First-principles data

According to DFT-r2SCAN, a neutral N vacancy (V_N) (site 3 of 4) in Zr₂Nb₃CN₄ in Cm (relative to the pure elements, supercell of 30 atoms) (remark: doubtful: it includes the strain energy of another functional's geometry) has a ΔE_f of 2.70 eV.
According to PW91, a neutral Ru vacancy (V_Ru) in B20 RuSi (Si-rich environment, 32 atoms per supercell) (remark: doubtful: it includes the strain energy of another functional's geometry) has a ΔE_f of -0.02 eV.
At the PET-OMAD-S (machine-learned potential) level, a neutral Sn vacancy (V_Sn) (next to 6 S) in Sn₂Mo₂S₇Se in Pm (relative to the pure elements, supercell of 24 atoms) (remark: doubtful: it includes the strain energy of another functional's geometry) shows a ΔE_f of 1.39 eV.
At the DFT-r2SCAN level, a neutral Si vacancy (V_Si) (site 1 of 4) in ordered Zr₀.₅Ti₀.₅Si₂ in Amm2 (relative to the pure elements, supercell of 30 atoms) shows a ΔE_f of 1.09 eV.
At the DFT-r2SCAN level, a neutral Bi-on-Fe antisite in BiFeO2S in P4mm (30-atom cell, from the pure elements) (remark: doubtful: it includes the strain energy of another functional's geometry) shows a ΔE_f of 2.16 eV.
At the PBE+D3 level, a neutral O interstitial in BiSb3Te6 in Cm (30-atom cell, from the pure elements) shows a ΔE_f of -0.36 eV.
At the DFT-PBE level, a neutral Cd-on-P antisite in Cd2PCl in R3m (28-atom cell, from the pure elements) (remark: doubtful: it includes the strain energy of another functional's geometry) shows a ΔE_f of 1.44 eV.
At the DFT-r2SCAN level, a neutral Ti vacancy (V_Ti) (6-fold site) in bronze-phase TiO₂ (O-rich environment, 36 atoms per supercell) (remark: doubtful: it includes the strain energy of another functional's geometry) shows a ΔE_f of 6.71 eV.
At the DFT-r2SCAN level, a neutral Rh vacancy (V_Rh) in A15 Nb₃Rh (Rh-rich environment, 32 atoms per supercell) (remark: doubtful: it includes the strain energy of another functional's geometry) shows a ΔE_f of 4.68 eV.
According to DFT-PBEsol, neutral In on the Sc site (In_Sc) in ordered In₀.₅Sc₀.₅N in P3m1 (relative to the pure elements, supercell of 36 atoms) has a ΔE_f of 3.56 eV.
At the PET-MAD-S 1.6 (machine-learned potential) level, neutral Al on the Sc site (Al_Sc) (site 1 of 2) in Sc₂AlN₃ in C2/m (relative to the pure elements, supercell of 36 atoms) shows a ΔE_f of 1.68 eV.
At the DFT-PBE level, a neutral Ge vacancy (V_Ge) in ordered Ge₀.₄Si₀.₆O₂ in C2 (relative to the pure elements, supercell of 30 atoms) (remark: doubtful) shows a ΔE_f of 9.33 eV.
At the PET-OMat-S (machine-learned potential) level, a neutral N interstitial in ZrN in P63/mmc (36-atom cell, N-rich) shows a ΔE_f of 2.88 eV.
At the MACE-MPA-0 (machine-learned potential) level, a neutral Zn vacancy (V_Zn) (site 3 of 4) in MgCdZn₄O₆ in P3m1 (relative to the pure elements, supercell of 36 atoms) shows a ΔE_f of 4.29 eV.
At the DFT-PBEsol level, a neutral Ga vacancy (V_Ga) (site 4 of 5) in InGa₅As₂Sb₄ in P3m1 (relative to the pure elements, supercell of 36 atoms) (remark: doubtful) shows a ΔE_f of 1.93 eV.
According to DFT-PBEsol, a neutral Sc vacancy (V_Sc) (site 1 of 3) in Sc₅InN₆ in Cmmm (relative to the pure elements, supercell of 24 atoms) has a ΔE_f of 9.34 eV.
According to DFT-r2SCAN, a neutral P vacancy (V_P) in B1 ScP (Sc-rich environment, 32 atoms per supercell) (remark: doubtful: it includes the strain energy of another functional's geometry) has a ΔE_f of -0.22 eV.
At the DFT-PBE level, a neutral W-on-Nb antisite in W2Nb2AsP3 in Fmm2 (24-atom cell, from the pure elements) (remark: doubtful: it includes the strain energy of another functional's geometry) shows a ΔE_f of 1.25 eV.
According to DFT-PBE, a neutral La-on-Gd antisite in LaGdH6 in R-3m (32-atom cell, from the pure elements) has a ΔE_f of -0.08 eV.
According to MACE-MPA-0 (machine-learned potential), neutral interstitial O (Oᵢ) in Sc₂InAlO₆ in R3 (relative to the pure elements, supercell of 40 atoms) has a ΔE_f of 1.55 eV.
At the DFT-PBEsol level, neutral S on the Se site (S_Se) in a sheet of ordered GaSe₀.₅S₀.₅ (relative to the pure elements, supercell of 36 atoms) shows a ΔE_f of -0.26 eV.
At the DFT-PBE level, a neutral Si vacancy (V_Si) (next to 9 Si, 2 Ta and 3 Ti) in TiTaSi₄ in F222 (relative to the pure elements, supercell of 36 atoms) shows a ΔE_f of 2.14 eV.
At the r2SCAN+D4 level, neutral Bi on the In site (Bi_In) (14-fold site) in In₂Bi in P6₃/mmc (In-rich environment, 36 atoms per supercell) (remark: doubtful: it includes the strain energy of another functional's geometry) shows a ΔE_f of 0.21 eV.
According to DFT (LDA), a neutral Li interstitial in Pb5S4Se in C2/m (30-atom cell, from the pure elements) has a ΔE_f of -0.34 eV.
At the DFT-PBEsol level, a neutral C vacancy (V_C) (site 3 of 3) in Al₈C₃Si₃ in P1 (relative to the pure elements, supercell of 28 atoms) shows a ΔE_f of 1.18 eV.
According to r2SCAN+rVV10, neutral S on the Ni site (S_Ni) in NiPS₃ in C2/m (relative to the pure elements, supercell of 30 atoms) has a ΔE_f of 3.60 eV.
At the DFT-r2SCAN level, a neutral K vacancy (V_K) in K₂TaNbO₆ in Pm (relative to the pure elements, supercell of 30 atoms) (remark: doubtful: it includes the strain energy of another functional's geometry) shows a ΔE_f of 4.93 eV.
At the DFT-r2SCAN level, a neutral Zr vacancy in ZrRuO4 in Cmmm (24-atom cell, from the pure elements) (remark: doubtful: it includes the strain energy of another functional's geometry) shows a ΔE_f of 11.92 eV.
At the DFT-PBEsol level, a neutral O vacancy (V_O) in Bi₂O₂Se in I4/mmm (relative to the pure elements, supercell of 25 atoms) shows a ΔE_f of 3.24 eV.
According to DFT-r2SCAN, a neutral W vacancy (next to 4 Mo and 4 W) in W4Mo3 in I4/mmm (35-atom cell, W-rich) (remark: doubtful) has a ΔE_f of 3.46 eV.
According to PET-OMat-S (machine-learned potential), a neutral Sb vacancy (V_Sb) in CuAl2-type CrSb₂ (Cr-rich environment, 24 atoms per supercell) has a ΔE_f of 1.38 eV.
According to r2SCAN+SOC, a neutral W vacancy (Vac_W) (site 1 of 2) in VW₂N₃ in Amm2 (relative to the pure elements, supercell of 30 atoms) (remark: doubtful: it includes the strain energy of another functional's geometry) has a ΔE_f of -2.59 eV.